r²SCAN predicts that a dilute O solute in CsSiC3 (P-3m1) has a ΔH_sol(O on C site) of 2.42 eV, a C-site substitutional solution enthalpy of O at solute saturation of 7.22 eV and a change in supercell volume on replacing one carbon atom with oxygen of -6.3 Å3.
r²SCAN predicts that O at infinite dilution in scandium titanium tantalum carbide Sc₁₇Ti₄Ta₄C₂₁ (No. 2) has a ΔH_sol(O on C site) of -7.38 eV, a C-site substitutional solution enthalpy of O at solute saturation of -0.53 eV and a change in supercell volume on replacing one carbon atom with oxygen of -4.0 Å3.
r²SCAN predicts that O at infinite dilution in vanadium molybdenum carbide V₄MoC₄ (No. 14) has a ΔH_sol(O on C site) of -2.23 eV, a C-site substitutional solution enthalpy of O at solute saturation of 1.52 eV and a change in supercell volume on replacing one carbon atom with oxygen of 0.0 Å3.
r2SCAN+rVV10 predicts that O at infinite dilution in scandium zirconium carbide ScZr₃C₃ (No. 8) has a ΔH_sol(O on C site) of -6.90 eV, a C-site substitutional solution enthalpy of O at solute saturation of 0.11 eV and a change in supercell volume on replacing one carbon atom with oxygen of -3.6 Å3.
r²SCAN gives O at infinite dilution in niobium carbide Nb₃C₂ (No. 70) a ΔH_sol(O on C site) of -3.17 eV, a C-site substitutional solution enthalpy of O at solute saturation of 0.98 eV and a change in supercell volume on replacing one carbon atom with oxygen of -1.6 Å3.
r²SCAN predicts that O at infinite dilution in scandium copper carbide Sc₂CuC (No. 129) has a ΔH_sol(O on C site) of -7.43 eV, a C-site substitutional solution enthalpy of O at solute saturation of -0.58 eV and a change in supercell volume on replacing one carbon atom with oxygen of -4.0 Å3.
r²SCAN gives O at infinite dilution in tantalum molybdenum carbide TaMo₂C₃ (No. 194) a ΔH_sol(O on C site) of -2.66 eV, a C-site substitutional solution enthalpy of O at solute saturation of 1.20 eV and a change in supercell volume on replacing one carbon atom with oxygen of 0.1 Å3.
r²SCAN predicts that O at infinite dilution in scandium zirconium carbide ScZrC (No. 74) has a ΔH_sol(O on C site) of -6.39 eV, a C-site substitutional solution enthalpy of O at solute saturation of 0.46 eV and a change in supercell volume on replacing one carbon atom with oxygen of -4.8 Å3.